DFT results

Co(CO)3(NO) on CoSi2(111) with Si termination and an I precoverage of 5.4 per nm², 1.12 nm² cell
functional: r2SCAN+rVV10//rev-vdW-DF2
remark: the same calculation in rev-vdW-DF2 missed its lab check on clean surfaces
chemisorption or physisorption energy (negative if bound): -0.42 eV
E_ads − E_ads(clean surface), positive if weaker: 0.04 eV

alpha-alumina, Zr-Ge pair (Zr_{Al}–Ge_{Al}), charge +1, spin 1/2, about C3 symmetry, nucleus: Al with 6 O at 1.83 to 1.98 Å, 3.41 Å from the atom with the most spin, mean of 3 alike
functional: r2SCAN on HSE06 geometries
remark: this charge is never the stable one; the isotropic part lacks core polarization
isotropic component of the aluminum-27 hyperfine interaction: 4.23 MHz
axial part b of the aluminum-27 hyperfine interaction (A∥ = A_iso + 2b): 0.60 MHz

aluminum nitride, Ba-on-Al substitution, charge -1
functional: r2SCAN + T-matrix
remark: not checked against measurements; the defect's scattering is probably a little low; a charged defect's resonance can depend on the cell's size
lowest phonon scattering resonance frequency (sharp or broad) from phase-shift analysis: 2.6 THz

amorphous mixed oxide of indium, gallium and zinc in the atomic proportions 2:1:3, O atom (bonded to 3 Zn; 3.56 Å from the defect) at interstitial H (charge +1; as a hydroxyl; nearest metals Zn at 2.2 Å, Zn at 2.4 Å, Zn at 2.4 Å, Zn at 2.5 Å and Zn at 3.2 Å)
functional: r2SCAN meta-GGA
remark: not checked against measurements; a learned potential made the glass; includes a lasting rearrangement of the glass; without the cell's charged background, about 0.2 eV higher per unit of positive charge; with the core hole its sign may differ
ΔE_B(O 1s, initial state) with respect to the pristine-film O average: -0.60 eV
initial-state O 1s core-level binding energy shift relative to the same atom in the defect-free structure: -0.02 eV

gaseous Mo(CO)4(py), name: tetracarbonyl(pyridine)molybdenum
functional: ωB97X-D3(BJ)
∠(C–Mo–N)_max: 170 degrees

NH2- and H-passivated Si(100)-2×1 (one of each per dimer, NH2 lining one side of the row and H the other), surface Si atom (bonded to 3 Si, and to Ru of the adsorbate; 4.4 Å below the adsorbate-free surface's top heavy atom) beside reacted RuO4 (split into ORu (on Si) and 3 × O (on Si)), coverage 0.85 per nm²
functional: r2SCAN on r2SCAN+rVV10 geometries
remark: other products may be lower
ground-state QTAIM charge of Si: 0.07 e
atoms-in-molecules (AIM) charge on Si with the core vacancy present and its charge counted: -1.18 e

osmium (P6_3/mmc), in tension along [2-1-10], other stresses relaxed
functional: RPBE
remark: not checked against measurements
nominal tensile strain at the stress maximum: 12.5 %

BiSbTe3 (P2/m), Ag interstitial defect, an ordered alloy
functional: DD-RSH-CAM
Ag–Te nearest-neighbour bond length for charge +1: 2.97 angstrom

3C-SiC (space group F-43m) doped with 3.0×10²¹ cm⁻³ Tl occupying 6.25% of the C sites, periodic array of neutral dopants, at the undoped r2SCAN lattice, no spin-orbit coupling
functional: HSE06 on r2SCAN geometries
remark: not checked against measurements
calculated undoped band-gap energy E_g0: 2.223 eV

clean (110) surface of In0.5Ga0.5As, Si atom (in Cl5Si2; bonded to 2 Cl and Si, and to As of the surface) of reacted Si2Cl6 (split into Cl5Si2 (on As) and Cl (on Ga)), coverage 0.69 per nm²
functional: r2SCAN on r2SCAN+rVV10 geometries
remark: the alloy is an ordered stand-in; other products may be lower
ground-state QTAIM charge of Si: 1.85 e
atoms-in-molecules (AIM) charge on Si with the core vacancy present and its charge counted: 0.69 e
change in adsorbate Bader electron population from the ground state to the core-hole state (overestimates electron transfer): 0.86

tetragonal (P42/nmc) ZrO2 with Al on 3.12% of the cation sites and V on 3.12% of the cation sites, stress-free, one quasi-random Zr30AlVO64 cell
functional: HSE06 on r2SCAN+rVV10 geometries
remark: not checked against measurements
calculated bandgap (counting any defect levels): 3.89 eV

initially bare Mo(110), then modified (added F: 7.2 per nm²), recoil ejection of MoF from the surface, kick along the outward normal to the group MoF as a whole with ligands that it shared with its neighbours, which has 10 Mo-Mo, 1 Mo-F and 2 F-Mo bonds to the surface and whose Mo lies 1.40 Å below the highest atom, 0.84 nm² cell at 0 K, one trajectory after a recoil of 9.206 eV
functional: r2SCAN molecular dynamics
local moment μ(MoF) (within atomic spheres, t = 158.82 fs): 3.87 μB
local moment μ(MoF) (within atomic spheres, t = 211.13 fs): 3.98 μB
local moment μ(MoF) (within atomic spheres, t = 279.78 fs): 3.94 μB

an intermediate of the gas-phase ligand exchange PtHCl(CO)2 + SiH4 → PtH2(CO)2 + SiH3Cl, singlet, whose only reacting bonds are the old Pt-Cl and the new Pt-H
functional: ωB97X-D3(BJ)
relative entropy at 298 K and 1 bar (vs. separated reactants): -134.9 J/(mol K)
additional inter-reactant Pt–Si bond distance: 2.36 angstrom
MBO of the extra Pt–Si bond between the two reactants: 0.79
additional inter-reactant H–Si bond distance: 2.50 angstrom
MBO of the extra H–Si bond between the two reactants: 0.13
total Hirshfeld charge of the reactant 1 fragment: 0.11 e

2H-MoS2 (P63/mmc), vacancy of S next to interstitial H, 2H polytype, at the measured lattice, charge -1, C3v symmetry
functional: RPBE
average distance between the defect H atom and 3 neighboring Mo atoms: 2.041 angstrom

the reactant complex of the gas-phase protolysis Ta(NH2)Br4 + NH3 → Ta(NH2)2Br3 + HBr, singlet
functional: ωB97X-D3(BJ)
Ta–Br distance (bond broken in the reaction): 2.51 angstrom
MBO(Ta–Br) for the bond broken during the reaction: 1.03
H–N distance (bond broken in the reaction): 1.02 angstrom
MBO(H–N) for the bond broken during the reaction: 0.95
d(Ta–N) for the bond formed by the reaction: 2.36 angstrom
Mayer bond order of the Ta–N bond formed in the reaction: 0.43

reaction Ni(tmeda)Cl2* → Ni(CH3N(CH3)CH2CHN(CH3)CH3)Cl2* + H* on Al/Ni-terminated NiAl(110) precovered with 3.0 CH3CH(CH2)CH3 per nm², 1.64 nm² cell, tmeda: tetramethylethylenediamine
functional: harmonic transition-state theory on RPBE//rev-vdW-DF2
remark: the layer rearranges into a higher form than its reference, and a lower one may exist; may be too fast, as any rise to the separated fragments isn't counted; may be bound too weakly, as this method favours another spin; the reactant is unbound in this method, so this means little
lg(k_fwd/s⁻¹) at 200 °C: -24.8
lg(k_fwd/s⁻¹) at 300 °C: -18.3
lg(k_fwd/s⁻¹) at 400 °C: -13.8

C on Ga's site with added H near the interface of Al2O3 on GaN(0001), 3.3 Å into the GaN from interface 1, the Ga face, (0001), of GaN against Al2O3
functional: HISS
remark: one site in one model; a metastable level in HSE06; the passivant doesn't stay bonded at the defect; includes a wider rearrangement of the stack; the same calculation in HSE06 missed its lab check
defect transition level (+3/+2) above E_V of GaN: 0.42 eV

4H-silicon carbide, Pt-on-Si substitution, 4H polytype, charge +1, spin 1/2, on the hexagonal site of Si, about Cs symmetry, nucleus: C with 4 Si at 1.87 to 1.89 Å, 4.77 Å from the atom with the most spin, mean of 2 alike
functional: HSE06 hybrid DFT
¹³C hyperfine A-tensor eigenvalue closest to zero: 10.6 MHz
middle principal component of the carbon-13 HFC tensor (ordered by magnitude): 10.7 MHz
principal ¹³C hyperfine coupling constant of largest magnitude: 16.4 MHz
core-polarization contribution to the ¹³C isotropic hyperfine coupling constant: -1.78 MHz

iridium oxide (P4_2/mnm), dissolved Pd, rich limits set by the pure elements or spontaneous vacancies, ignoring other compounds
functional: optB86b-vdW on r2SCAN geometries
remark: not checked against measurements
equilibrium activation energy for diffusion by the interstitial mechanism, relative to its most stable site (Ir-rich limit): 3.99 eV
equilibrium activation energy for diffusion by the interstitial mechanism, relative to its most stable site (O-rich limit): 6.83 eV

m-zirconia, H-Ta pair (H_{i}–Ta_{Zr}), charge +1, spin 1/2, about C1 symmetry, nucleus: Ta with 7 O at 2.06 to 2.20 Å and 1 H at 2.36 Å, part of the defect and with the most spin
functional: HSE06 hybrid DFT
remark: this charge is never the stable one
net unpaired spin inside the atomic Voronoi polyhedron: 0.662 electrons
s-projected spin magnetization within the atom's PAW sphere: 0.079 electrons
spin-up minus spin-down p occupation in the atom's PAW sphere: 0.002 electrons
d-orbital spin population in the atom's PAW sphere: 0.657 electrons
atomic f spin population ρ_f (PAW sphere): 0.001 electrons

outward migration of atomic hydrogen at the silicon-terminated (011) surface of PtSi, axes b < a < c, the most weakly bound atom of an adsorbed layer of 10.1 H atoms/nm² (8 per cell), with the others left on the surface, from its most stable site 2.37 to 4.73 Å deep to that up to 2.37 Å deep, no tunneling
functional: BEEF-vdW + harmonic transition-state theory on rescaled rev-vdW-DF2 geometries and vibrations
remark: not checked against measurements
log10 of the rate coefficient in 1/s at 200 °C: 10.4
log10 of the rate coefficient in 1/s at 300 °C: 10.8
log10 of the rate coefficient in 1/s at 400 °C: 11.1

interstitial H in a non-crystalline In-Sn-Zn mixed oxide (In:Sn:Zn = 1:1:1 by moles of metal)
functional: r2SCAN meta-GGA
remark: a learned potential made the glass; not checked against measurements; some of its traps are shallow in r2SCAN, and may ionise in a larger cell
σ[E(OH + 2 adjacent trapped e⁻) − E(hydride)] across sites for q = -1: 0.68 eV

ordered Mg0.75Cd0.25Te (P-43m), Be-on-Cd substitution, an ordered alloy, with the pure elements as reservoirs
functional: r2SCAN+rVV10 with HSE06 band edges
remark: not checked against measurements
formation energy ΔE_f with the Fermi level at the center of the bandgap: 0.49 eV
favoured charge state with the Fermi energy at the middle of the band gap: 0.00 e

Ca- and Ta-codoped o-Hf0.5Zr0.5O2 (Pca2₁), Ca at 6.25% and Ta at 12.5% of the cation sublattice, stress-free, one quasi-random Hf13Zr13Ta4Ca2O64 cell, uniform polarization reversal through the tetragonal structure
functional: HSE06 on r2SCAN+rVV10 geometries
remark: the tetragonal structure is distorted
calculated bandgap (at the transition state): 5.31 eV